Computed values

tetragonal ScZrTe [P4/nmm, No. 129], substitutional In impurity at the Sc site, 1 of 8 replaced by DFT-PBEsol -> substitution energy 2.50 eV
tetragonal SrLa2Bi9 [P4/mmm, No. 123], substitutional Ge impurity at the Bi site (site 2 of 4), 1 of 18 replaced by DFT-PBEsol -> density of states within about 0.4 eV of the Fermi level 0.542 states/eV per atom
orthorhombic Ga2BN3 [Imm2, No. 44], neutral Ga-on-B antisite defect, supercell size: 30 atoms by DFT (LDA) -> theoretical widest gap near the Fermi level 2.847 eV, theoretical gap between filled and empty levels 2.847 eV
rhombohedral Ga2SeS [R-3m, No. 166] by HSE06+D3(BJ) -> theoretical widest gap near the Fermi level 1.934 eV, theoretical gap between filled and empty levels 1.934 eV
trigonal Hf2ZrS4Se2 [P3m1, No. 156], substitutional I impurity at the Se site (next to 3 Hf), 1 of 8 replaced by HSE06+D3(BJ) -> theoretical widest gap near the Fermi level 0.843 eV, theoretical gap between filled and empty levels 0.000 eV
monoclinic B4P2AsSb [Cm, No. 8], (010) face, 6.7-Å-thick slab by DFT-PBEsol -> ionization potential 5.38 eV
orthorhombic Mn2FePt4Ni4 [Immm, No. 71] by DFT-PBEsol -> net moment 1.07 μB per atom
tetragonal Y5Ru4Ni [P4/mmm, No. 123] by r2SCAN+rVV10 -> energy of formation -0.33 eV per atom
trigonal HfTiPtS6 [P3m1, No. 156], substitutional As impurity at the S site (site 6 of 6), 1 of 24 replaced by r2SCAN+D3(BJ) (remark: doubtful: the moment doesn't fit the electron count, so bands are partly filled on this k-mesh) -> net spin moment of the cell 0.748 μB, largest spin moment on one atom 0.199 μB
tetragonal H6PNO4 [I-42d, No. 122], substitutional Ge impurity at the P site, 1 of 4 replaced by DFT (r2SCAN) -> net spin moment of the cell 1 μB
hexagonal YH3O3, (0001) face, 7.0-Å-thick slab by hybrid DFT (HSE06) -> ionization potential 6.59 eV
cubic K2HfTaO6 [Fm-3m, No. 225], substitutional Rb impurity at the K site, 1 of 8 replaced by SG4 -> substitution energy 0.31 eV
MgPdGa [I4mm], neutral Mg-on-Ga antisite, 27-atom cell by SCAN+rVV10 -> density of states within about 0.4 eV of the Fermi level 0.292 states/eV per atom
hexagonal mercuric oxide, substitutional Ni impurity at the Hg site, 1 of 12 replaced by vdW-DF-cx (remark: doubtful: it includes the strain energy of another functional's geometry) -> substitution energy 0.31 eV
LiScSi2O6 pyroxene [C2/c, No. 15], (001) face, 10.1-Å-thick slab by hybrid DFT (HSE06) -> ionization potential 6.91 eV
MgPtIn, thin film exposing the (110) face, t ≈ 11 Å, outermost In atoms replaced with Cd by DFT-PBEsol -> work function 3.98 eV